Computed values

Formula & Symmetry & System & Functional & Remark & Result \\
\hline
GaIn3P4 & #24 & neutral antisite P on the In sublattice (site 2 of 3), 32-site supercell & DFT-PBEsol & - & mean outward shift of the defect site's first shell of neighbours -0.142 Å; largest shift of a host atom 0.161 Å \\
Os4Sb4Te3S & #1 & - & MS-PBEl & - & hole mass (harmonic mean over directions) 0.647 m_e \\
MoHfAs & #157 & substitutional Ge on the As site (9-fold site), 1/9 substitution & DFT-PBEsol & - & substitution energy 0.6 eV \\
Cd4NaP3 (11-20) & #166 & film 4.3 angstroms in thickness & DFT-PBEsol & - & ionization potential 3.6 eV \\
Rh6WMg & #123 & neutral C interstitial, relative to the pure elements, supercell of 32 atoms & DFT-r2SCAN & - & formation energy -0.3 eV \\
Hf2TaSe3Te3 & P1 & - & rVV10 & - & volume 28 Å³/atom \\
ZnSr2Ba & - & (110) thin film, about 8 Å thick, orientation given in the ordered crystal's axes, with calcium in place of the outermost barium & optB88-vdW & doubtful & density of states within about 0.2 eV of the Fermi level 0.976 states/eV per atom \\
AlNi2V & #225 & - & r2SCAN+SOC & - & density of states within about 0.4 eV of the Fermi level 0.925 states/eV per atom \\